Simulation summary

## orthorhombic Hg3MgS4 (space group #38), +3.6% [001]/[010] shear strain
PBEsol results
strain energy Es: 2.368 meV atom⁻¹
shear stress τ: 0.855 GPa